Calculated properties

compound	space group	functional	computed electronic band gap [eV]
C11H12N4O7S	P1	HSE06	2.57
YGaTeO6	P-31c, no. 163	HSE06	5.32